{"compound": "Zr4TiSiSb2", "space_group": "I4/mcm", "method": "DFT (r2SCAN)", "unsigned quadrupole coupling constant (QCC) of Ti [MHz]": 20.9, "maximum titanium nuclear quadrupole resonance (NQR) frequency [MHz]": 4.49, "electric field gradient (EFG) Vzz at silicon nuclei [×10²¹ V/m²]": 4.14, "asymmetry parameter η of the Si EFG tensor": 0.00, "electric field gradient (EFG) Vzz at antimony nuclei [×10²¹ V/m²]": 9.52, "asymmetry parameter η of the Sb EFG tensor": 0.94}
{"compound": "Ag₆ZnGa₂", "space_group": "C2/m", "method": "DFT (r2SCAN)", "unsigned quadrupole coupling constant (QCC) of Ga [MHz]": 6.96, "maximum gallium nuclear quadrupole resonance (NQR) frequency [MHz]": 3.50}
{"compound": "CsMgInCl6", "space_group": "P312", "method": "r²SCAN+rVV10", "unsigned quadrupole coupling constant (QCC) of Mg [MHz]": 0.052, "maximum magnesium nuclear quadrupole resonance (NQR) frequency [MHz]": 0.016, "electric field gradient (EFG) Vzz at indium nuclei [×10²¹ V/m²]": 0.22, "asymmetry parameter η of the In EFG tensor": 0.00, "unsigned quadrupole coupling constant (QCC) of In [MHz]": 4.17, "maximum indium nuclear quadrupole resonance (NQR) frequency [MHz]": 0.695}
{"compound": "BaMgZn₂", "space_group": "Pnma", "method": "DFT (r2SCAN)", "unsigned quadrupole coupling constant (QCC) of Mg [MHz]": 5.92, "maximum magnesium nuclear quadrupole resonance (NQR) frequency [MHz]": 1.70, "electric field gradient (EFG) Vzz at zinc nuclei [×10²¹ V/m²]": -2.69, "asymmetry parameter η of the Zn EFG tensor": 0.23, "unsigned quadrupole coupling constant (QCC) of Zn [MHz]": 7.93, "maximum zinc nuclear quadrupole resonance (NQR) frequency [MHz]": 2.36}
{"compound": "CuSO₄", "space_group": "P2₁/m", "method": "r²SCAN+U+rVV10", "unsigned quadrupole coupling constant (QCC) of S [MHz]": 6.02, "maximum sulfur nuclear quadrupole resonance (NQR) frequency [MHz]": 3.02}
{"compound": "Cs₂NpBr₅Cl", "space_group": "I4mm", "method": "r²SCAN+U", "unsigned quadrupole coupling constant (QCC) of Cl [MHz]": 6.39, "maximum chlorine nuclear quadrupole resonance (NQR) frequency [MHz]": 3.19}
{"compound": "RbSr2Ta3O10", "space_group": "P4/mmm", "method": "DFT (r2SCAN)", "unsigned quadrupole coupling constant (QCC) of Sr [MHz]": 14.7, "maximum strontium nuclear quadrupole resonance (NQR) frequency [MHz]": 2.44}
{"compound": "MgCoRh₂C", "space_group": "P4/mmm", "method": "DFT (r2SCAN)", "unsigned quadrupole coupling constant (QCC) of Co [MHz]": 64.7, "maximum cobalt nuclear quadrupole resonance (NQR) frequency [MHz]": 13.7, "electric field gradient (EFG) Vzz at rhodium nuclei [×10²¹ V/m²]": 2.01, "asymmetry parameter η of the Rh EFG tensor": 0.23, "electric field gradient (EFG) Vzz at carbon nuclei [×10²¹ V/m²]": -0.46, "asymmetry parameter η of the C EFG tensor": 0.16}
{"compound": "InNbO₃", "space_group": "R3̄", "method": "DFT (r2SCAN)", "unsigned quadrupole coupling constant (QCC) of Nb [MHz]": 30.7, "maximum niobium nuclear quadrupole resonance (NQR) frequency [MHz]": 5.12, "electric field gradient (EFG) Vzz at oxygen nuclei [×10²¹ V/m²]": 2.59, "asymmetry parameter η of the O EFG tensor": 0.34, "unsigned quadrupole coupling constant (QCC) of O [MHz]": 1.60, "maximum oxygen nuclear quadrupole resonance (NQR) frequency [MHz]": 0.471}
{"compound": "Mg2ZrGa", "space_group": "P4/mmm", "method": "DFT (r2SCAN)", "unsigned quadrupole coupling constant (QCC) of Zr [MHz]": 13.6, "maximum zirconium nuclear quadrupole resonance (NQR) frequency [MHz]": 4.08, "electric field gradient (EFG) Vzz at gallium nuclei [×10²¹ V/m²]": 8.05, "asymmetry parameter η of the Ga EFG tensor": 0.00, "unsigned quadrupole coupling constant (QCC) of Ga [MHz]": 33.3, "maximum gallium nuclear quadrupole resonance (NQR) frequency [MHz]": 16.6}
{"compound": "KCuHg₂Cl₈", "space_group": "P1̄", "method": "r²SCAN+rVV10", "unsigned quadrupole coupling constant (QCC) of Cu [MHz]": 89.4, "maximum copper nuclear quadrupole resonance (NQR) frequency [MHz]": 44.7}
{"compound": "CaCrO(AsO4)", "space_group": "P212121", "method": "r²SCAN+U", "unsigned quadrupole coupling constant (QCC) of Cr [MHz]": 40.0, "maximum chromium nuclear quadrupole resonance (NQR) frequency [MHz]": 20.0, "electric field gradient (EFG) Vzz at arsenic nuclei [×10²¹ V/m²]": 6.91, "asymmetry parameter η of the As EFG tensor": 0.70, "unsigned quadrupole coupling constant (QCC) of As [MHz]": 52.0, "maximum arsenic nuclear quadrupole resonance (NQR) frequency [MHz]": 28.0}
{"compound": "La₄RuZn", "space_group": "C2/c", "method": "DFT (r2SCAN)", "unsigned quadrupole coupling constant (QCC) of Zn [MHz]": 1.98, "maximum zinc nuclear quadrupole resonance (NQR) frequency [MHz]": 0.535}
{"compound": "CuMgZnF6", "space_group": "P42nm", "method": "r²SCAN+U", "unsigned quadrupole coupling constant (QCC) of Mg [MHz]": 5.84, "maximum magnesium nuclear quadrupole resonance (NQR) frequency [MHz]": 1.61, "electric field gradient (EFG) Vzz at zinc nuclei [×10²¹ V/m²]": -3.58, "asymmetry parameter η of the Zn EFG tensor": 0.81, "unsigned quadrupole coupling constant (QCC) of Zn [MHz]": 10.6, "maximum zinc nuclear quadrupole resonance (NQR) frequency [MHz]": 2.88}
{"compound": "MgSb₂F₁₂", "space_group": "P1̄", "method": "r²SCAN+rVV10", "unsigned quadrupole coupling constant (QCC) of Sb [MHz]": 69.7, "maximum antimony nuclear quadrupole resonance (NQR) frequency [MHz]": 20.7}
{"compound": "RbNaTlSb", "space_group": "R3m", "method": "r²SCAN+rVV10", "unsigned quadrupole coupling constant (QCC) of Na [MHz]": 4.49, "maximum sodium nuclear quadrupole resonance (NQR) frequency [MHz]": 2.24, "electric field gradient (EFG) Vzz at thallium nuclei [×10²¹ V/m²]": -0.29, "asymmetry parameter η of the Tl EFG tensor": 0.00, "electric field gradient (EFG) Vzz at antimony nuclei [×10²¹ V/m²]": -5.04, "asymmetry parameter η of the Sb EFG tensor": 0.00}
{"compound": "La₃InAl", "space_group": "Cmcm", "method": "DFT (r2SCAN)", "unsigned quadrupole coupling constant (QCC) of Al [MHz]": 0.431, "maximum aluminum nuclear quadrupole resonance (NQR) frequency [MHz]": 0.126}
{"compound": "Mg2Ni3Zn", "space_group": "P63/mmc", "method": "DFT (r2SCAN)", "unsigned quadrupole coupling constant (QCC) of Ni [MHz]": 18.3, "maximum nickel nuclear quadrupole resonance (NQR) frequency [MHz]": 9.20, "electric field gradient (EFG) Vzz at zinc nuclei [×10²¹ V/m²]": -7.32, "asymmetry parameter η of the Zn EFG tensor": 0.00, "unsigned quadrupole coupling constant (QCC) of Zn [MHz]": 21.6, "maximum zinc nuclear quadrupole resonance (NQR) frequency [MHz]": 6.48}
{"compound": "Ni₃N", "space_group": "P6₃22", "method": "DFT (r2SCAN)", "unsigned quadrupole coupling constant (QCC) of N [MHz]": 0.218, "maximum nitrogen nuclear quadrupole resonance (NQR) frequency [MHz]": 0.164}
{"compound": "V4Ga5Al", "space_group": "P4/m", "method": "DFT (r2SCAN)", "unsigned quadrupole coupling constant (QCC) of Al [MHz]": 7.11, "maximum aluminum nuclear quadrupole resonance (NQR) frequency [MHz]": 2.13}
{"compound": "V₂CoPt₆", "space_group": "Fmmm", "method": "DFT (r2SCAN)", "unsigned quadrupole coupling constant (QCC) of Co [MHz]": 33.6, "maximum cobalt nuclear quadrupole resonance (NQR) frequency [MHz]": 7.19}
{"compound": "C₁₆H₁₃Cl₂N₃S", "space_group": "C2/c", "method": "r²SCAN+rVV10", "unsigned quadrupole coupling constant (QCC) of Cl [MHz]": 71.2, "maximum chlorine nuclear quadrupole resonance (NQR) frequency [MHz]": 35.7}
{"compound": "BaCoNpO₆", "space_group": "P312", "method": "r²SCAN+U", "unsigned quadrupole coupling constant (QCC) of Co [MHz]": 10.6, "maximum cobalt nuclear quadrupole resonance (NQR) frequency [MHz]": 2.28, "electric field gradient (EFG) Vzz at neptunium nuclei [×10²¹ V/m²]": 29.0, "asymmetry parameter η of the Np EFG tensor": 0.00, "electric field gradient (EFG) Vzz at oxygen nuclei [×10²¹ V/m²]": 5.42, "asymmetry parameter η of the O EFG tensor": 0.80}
{"compound": "ScAuGa2", "space_group": "Cmcm", "method": "DFT (r2SCAN)", "unsigned quadrupole coupling constant (QCC) of Ga [MHz]": 8.76, "maximum gallium nuclear quadrupole resonance (NQR) frequency [MHz]": 4.50}